Computed values

Q: What does r2SCAN meta-GGA give for C substituting for Ga near the Si3N4/GaN interfaces on both polar faces (0.5 Å into the GaN from interface 1, the Ga face, (0001), of GaN against Si3N4) (remark: one site in one model; shallow levels aren't counted; includes a wider rearrangement of the stack)?
A: The most stable defect charge state with the Fermi energy at the valence-band maximum of GaN is 1 e and the stable charge state at the CBM of GaN is -1 e.

Task: estimate the HISS + one-dimensional multiphonon theory with HSE06 coupling result for a substitutional Si impurity at the Y site (Si_Y) in cubic Y2O3 (on the Y site with 6 O neighbours at a mean 2.28 Å, net spin 0 μB at charge -1 and 1 μB at charge -2, in a metastable form at charge -1) (remark: it has rearranged away from the named sites; other routes probably dominate; such values missed their lab check badly, and real capture can be far faster).
Answer: direct nonradiative multiphonon electron capture cross section at room temperature, initial charge state -1 6.8e-19 cm²

Q: What does RPBE on rescaled r²SCAN geometries give for a freestanding 1.78 nm thick membrane with (0001) surface orientation, made of Re in P63/mmc (8 atomic layers, 300 K, current along [11-20]) (remark: not checked against measurements)?
A: The Sharvin conductance per width G_Sh/W at a Fermi-level offset of -0.2 eV is 31.0 G₀/nm, the Sharvin conductance per width G_Sh/W at a Fermi-level offset of -0.1 eV is 27.4 G₀/nm, the Sharvin conductance per width G_Sh/W at a Fermi-level offset of +0.1 eV is 22.3 G₀/nm and the Sharvin conductance per width G_Sh/W at a Fermi-level offset of +0.2 eV is 22.9 G₀/nm.

Q: What does r2SCAN meta-GGA give for the Be-vacancy pair (Be_Ga–V_Ga) in wurtzite GaN (net spin 1 μB at charge +1 and 0 μB at charge 0, in a metastable form at charge 0) (remark: the same atoms are lower as another defect; a lower electronic state was found; such values missed their lab check)?
A: The luminescence band width at 0 K for capture of an electron by the defect with charge +1 is 0.39 eV and the emission FWHM at 0 K for hole capture in charge state 0 is 0.38 eV.

Task: estimate the ωB97M-V/C-PCM//B3LYP-D4 result for the aqueous oxidation of the Ge-H bond of Ge(GeH3)3-H (a cluster model of germanium) by peracetic acid with HF (3 further explicit waters, etchant at 1 mol/L, its parts already together, one-step oxidation) (remark: this method missed its lab check; B3LYP-D4 and ωB97M-V disagree, so the saddle may be misplaced; probably too high, as this functional overestimates saddles with a long O-O bond; ωB97M-V's barriers for Ge and SiGe are far above those from measured etch rates).
Answer: activation free energy at 25 °C (largest rise from the reactants or any earlier minimum) 136.6 kJ mol⁻¹ and base-10 logarithm of the per-bond Eyring rate in s⁻¹ at 25 °C and a pre-associated etchant concentration of 1 mol L⁻¹ -11.1

Q: What does G0W0@ωB97X-D3(BJ)//ωB97X-D3(BJ) give for gaseous NF (name: nitrogen monofluoride) (remark: not checked against measurements)?
A: The negative of the energy of occupied level 1 relative to vacuum, counted from the highest, degenerate levels grouped is 12.7 eV, the negative of the energy of occupied level 2 relative to vacuum, counted from the highest, degenerate levels grouped is 16.7 eV, the negative of the energy of occupied level 3 relative to vacuum, counted from the highest, degenerate levels grouped is 17.8 eV, the negative of the energy of occupied level 4 relative to vacuum, counted from the highest, degenerate levels grouped is 18.6 eV, the negative of the energy of occupied level 5 relative to vacuum, counted from the highest, degenerate levels grouped is 19.3 eV and the negative of the energy of occupied level 6 relative to vacuum, counted from the highest, degenerate levels grouped is 24.3 eV.

Q: What does r2SCAN meta-GGA give for a Ga atom (bonded to 4 O; 3.87 Å from the defect) at an O vacancy holding two H (charge 0; as two H on metals; the missing O was bonded to 1 In and 2 Ga; nearest metals In at 1.9 Å, Ga at 2.0 Å, Ga at 2.5 Å, Ga at 3.2 Å and Ga at 3.6 Å) in amorphous In-Ga-Zn oxide (In:Ga:Zn = 2:3:1) (remark: such values missed their lab check; a learned potential made the glass; includes a lasting rearrangement of the glass)?
A: The ⁷¹Ga quadrupolar coupling constant C_Q is 11.0 MHz and the asymmetry η_Q of the quadrupole coupling tensor is 0.76.

Q: What does optB88-vdW on rev-vdW-DF2 geometries give for an ordered monolayer of the carboxylic acid C19H38O2 (R-COOH → RCOO* + H*, R = octadecyl, H* on a surface anion) on clean rutile SnO2(110) slab (3.11 molecules per nm², 2 per cell) (remark: this kind of calculation missed its lab check; sensitive to the slab's thickness; such changes were mostly too negative)?
A: The ΔWF upon coating (vacuum-level offset, band bending not included) is -1.73 eV.

Q: What does r²SCAN+rVV10 give for the band of the antisymmetric Al-O stretch of OH bonded to three Al (mixed with the skeletal bend at Al bonded to six O; one mode per cell) at the reacting site after the step O-SiMe3* + AlMe3 → O-AlMe2* + SiMe4 (earlier: SiMe3(NMe2) binds at O-H and loses NMe2 as HNMe2) on α-Al2O3(0001) (hydroxylated, bridging OH: 15.3 nm⁻²) (1.4 nm² cell) (remark: such values missed their lab check in r2SCAN+rVV10; the product may have lower forms; less sure, as it couples to atoms that were held)?
A: The harm. freq. is 641 1/cm.

Task: estimate the HSE06 band edges on the r²SCAN+rVV10 line-up result for (001)-oriented polar orthorhombic ZrO2 (space group Pca2_1) between short-circuited (110)-oriented tungsten electrodes (8 cation planes thick, bcc W strained to fit the film, abrupt single-domain model, polarization counted from cubic fluorite, with 1 O added for each outermost cation at its top interface, polarized toward the top interface) (remark: this method missed its lab check).
Answer: n-type SBH (polarization away from the interface) 1.93 eV, electron SBH at the interface on the head side of the polarization vector 1.70 eV, φ_Bp at the interface where P points from the electrode into the film 3.62 eV and hole Schottky barrier height with polarization pointing toward the interface 3.85 eV

Task: estimate the HSE06 hybrid DFT result for a substitutional Mg impurity at the Al site (Mg_Al) in ordered AlSb0.125As0.875 in F-43m (an ordered alloy, on the 16e site with 3 As + 1 Sb neighbours at a mean 2.49 Å) (remark: a further charge may be stable; not checked against measurements).
Answer: highest stable charge state 0.00 e and lowest thermodynamically stable charge state -1 e

Q: What does RPBE//r²SCAN+rVV10 give for the reaction SnH2* → Sn* + H2(g) (elimination from an adsorbed fragment; the group's H leaves with one of its own H atoms) bridging the two atoms of one dimer (Si and Si) on 2×1-reconstructed Si(001), otherwise H-terminated (2.36 nm² cell) (remark: not checked against measurements)?
A: The energy of reaction to the separated products is -0.01 eV.